r²SCAN run on hexagonal molybdenum monocarbide (space group P-6m2), cleavage along the (0001) plane, WC-type, cleaved between atomic layers 1.41 Å apart to give Mo- and C-terminated surfaces finished: bonds cut per unit area of the cleavage plane = 40.9 per nm², longitudinal elastic constant normal to the plane = 900 GPa
r²SCAN run on FeAl (space group Pm-3m), cleavage on the (211) plane, cut between atomic planes 1.16 Å apart, with Fe and Al outermost on both sides (remark: a lower, probably false magnetic state was set aside) finished: bonds cut per unit area of the cleavage plane = 81.0 per nm², longitudinal elastic constant normal to the plane = 387 GPa
r²SCAN run on cubic hafnium(IV) carbide (space group Fm-3m), cleavage along the (100) plane, hafnium and carbon in the top layer of each fracture surface, split between planes spaced 2.32 Å apart finished: bonds cut per unit area of the cleavage plane = 18.6 per nm², longitudinal elastic constant normal to the plane = 534 GPa
PBEsol run on tetragonal iron palladium (space group P4/mmm), cleavage along the (001) plane, L1_0 structure, cleaved between layers 1.86 Å apart into Fe- and Pd-terminated surfaces finished: bonds cut per unit area of the cleavage plane = 56.2 per nm², longitudinal elastic constant normal to the plane = 297 GPa